[r2SCAN+rVV10] bare Co(0001), reaction Ru(tmm)(CO)3 → C7H5O3Ru* + H* (by C-H scission; Ru(tmm)(CO)3 = tricarbonyl(trimethylenemethane)ruthenium) at a full inhibitor layer of acetic acid (bound by AcOH → C2H3O2* + ½ H2; 6.8 per nm²), 1.47 nm² cell (remark: not checked against measurements; the inhibitors move aside, over an unknown barrier): reaction energy (from the separated reactants to the adsorbed products) = 2.14 eV
[r2SCAN+rVV10] hydrogen-free a-SiOC containing 9 at.% carbon (Si42C10O64 cell), one CO2 molecule, at rest in the lowest-energy site of one cell, centered 2.91 Å from the nearest atom of the pristine glass, shortest contact C–O 2.93 Å (remark: the glass is a bond-switching model; for the intact gas, which may also react with the glass): harmonic wavenumber of the guest with the glass held still (7th highest mode) = 60 cm-1, harmonic wavenumber of the guest with the glass held still (8th highest mode) = 40 cm-1